Simulation summary

compound & symmetry & system & theory & remark & result \\
\hline
Ba3PbBi4O12 & R-3 & - & DFT-r2SCAN & with spin-orbit coupling & signed distance to the hull of all other phases (positive above) 42 meV/atom \\
O4 Sc1 Ta1 & C2/m, No. 12 & - & DFT-HSE06 & - & calculated band gap E_g 5.26 eV \\
Ag2 Al1 B1 Se4 & I-4, No. 82 & - & DFT-HSE06 & - & average volume per atom 21.9 Å³/atom \\
O32 Si1 Ti15 & I-4m2, No. 119 & - & r²SCAN+U & - & bulk elastic modulus 200 GPa \\
Bi1 Ca1 Cl1 O2 & Cmcm, No. 63 & - & r²SCAN+rVV10 & - & total magnetic moment per atom 0.00 μB/atom \\
Ge1 O1 Y1 & P4/nmm, No. 129 & - & DFT-r2SCAN & - & total magnetic moment per atom 0.00 μB/atom \\
Bi11MnO11(SO3)6F & P1 & - & DFT-HSE06 & - & calculated smallest direct band-gap energy E_g,dir 3.49 eV \\
Hf1 Si1 Zr1 & P4/mbm, No. 127 & - & DFT-r2SCAN & - & bulk elastic modulus 139 GPa \\
In4 O12 Sn3 & P-1, No. 2 & Cu interstitial defect & the study of a defect (r²SCAN, against HSE06's band edges) & - & defect formation energy for a midgap Fermi level, minimized over the allowed atomic chemical potentials -0.14 eV; copper interstitial defect formation energy relative to the pure element, with the Fermi level at midgap -0.14 eV \\
Co8 Li3 Si8 Ti3 V5 & Pmm2, No. 25 & - & DFT-r2SCAN & - & crystallographic density D_x 5.55 g/cc; signed distance to the hull of all other phases (positive above) 24 meV/atom; E_coh per atom 4.90 eV per atom \\
F1 Ge1 Li1 O2 & Pm, No. 6 & - & r²SCAN+rVV10 & - & signed distance to the hull of all other phases (positive above) 48 meV/atom \\
Ag1 Cs1 Te1 & P4/nmm, No. 129 & - & HSE06+D3 & - & average volume per atom 32.6 Å³/atom \\